DFT results

compound, system, functional, remark, result
amorphous In-Ga-Zn-O (In:Ga:Zn = 1:4:1), "O atom (bonded to 1 In, 1 Ga and 1 Zn at 1.83 to 2.09 Å), no defects, quench #5", HSE06 on r2SCAN geometries, such values missed their lab check; a learned potential made the glass, ¹⁷O QCC (C_Q) 5.39 MHz
amorphous InGaZnO4 cooled from the melt at 3 K/ps, "O atom (bonded to 1 In and 3 Zn; 3.67 Å from the defect) at an O vacancy (charge +2; the missing O was bonded to 2 Ga and 2 Zn; nearest metals Ga at 2.1 Å, Zn at 2.2 Å, Zn at 2.3 Å, Ga at 2.4 Å and In at 3.4 Å)", r2SCAN meta-GGA, such values missed their lab check; a learned potential made the glass, ¹⁷O QCC (C_Q) 1.15 MHz; η (EFG) 0.82
amorphous In-Ga-Zn-O (In:Ga:Zn = 2:1:2), "O atom (bonded to 1 In and 2 Ga; 3.09 Å from the defect) at an O vacancy (charge +2; the missing O was bonded to 2 In, 1 Ga and 1 Zn; nearest metals Zn at 2.0 Å, Ga at 2.5 Å, In at 2.6 Å, In at 2.7 Å and Ga at 2.8 Å)", LAK on r2SCAN geometries, such values missed their lab check; a learned potential made the glass, ¹⁷O QCC (C_Q) 5.90 MHz
amorphous In-Ga oxide (In:Ga = 3:1), "O atom (bonded to 4 In; 3.55 Å from the defect) (the lower in coupling of 2 such) at interstitial H (charge +1; as a hydroxyl; nearest metals In at 2.4 Å, In at 2.4 Å, In at 2.8 Å, In at 2.9 Å and In at 2.9 Å)", r2SCAN meta-GGA, such values missed their lab check; a learned potential made the glass, ¹⁷O QCC (C_Q) -1.72 MHz; η (EFG) 0.56
amorphous In-Ga-Zn-O (In:Ga:Zn = 2:1:1), "O atom (bonded to 2 In and 1 Ga; 2.05 Å from the defect) at interstitial H (charge -1; as a hydroxyl; nearest metals Zn at 2.4 Å, Zn at 2.4 Å, Ga at 2.8 Å, In at 2.9 Å and Ga at 3.0 Å)", LAK on r2SCAN geometries, "such values missed their lab check; a learned potential made the glass; it may ionize in a larger cell; metals trap two of the electrons, and in HSE06 such forms are almost never as stable as charge +1", ¹⁷O QCC (C_Q) 3.52 MHz
amorphous Ga-Zn oxide (Ga:Zn = 1:1), "O atom (bonded to 2 Ga and 1 Zn; 3.14 Å from the defect) at an O vacancy (charge 0; the missing O was bonded to 2 Ga and 1 Zn; nearest metals Ga at 1.4 Å, Zn at 1.9 Å, Ga at 2.0 Å, Ga at 3.3 Å and Ga at 3.4 Å)", LAK on r2SCAN geometries, such values missed their lab check; a learned potential made the glass, ¹⁷O QCC (C_Q) 4.60 MHz
amorphous In-Ga-Zn-O (In:Ga:Zn = 3:2:1), "O atom (bonded to 1 In and 2 Ga at 1.78 to 2.09 Å), no defects, quench #8", HSE06 on r2SCAN geometries, such values missed their lab check; a learned potential made the glass, ¹⁷O QCC (C_Q) 5.27 MHz
amorphous In-Zn oxide (In:Zn = 2:1), "O atom (bonded to 2 In and 2 Zn; 2.77 Å from the defect) at an O vacancy holding one H (charge +1; as H on metal; the missing O was bonded to 3 In and 1 Zn; nearest metals In at 2.1 Å, In at 2.2 Å, In at 2.5 Å, Zn at 2.7 Å and In at 3.6 Å)", r2SCAN meta-GGA, such values missed their lab check; a learned potential made the glass; includes a lasting rearrangement of the glass, ¹⁷O QCC (C_Q) 2.39 MHz; η (EFG) 0.58